DFT results

[r2SCAN+rVV10] ZrO₂, polar orthorhombic phase (Pca21), (001) film at -2% biaxial strain: mean Born effective charge of Zr = 5.38 e, mean Born effective charge of O = -2.69 e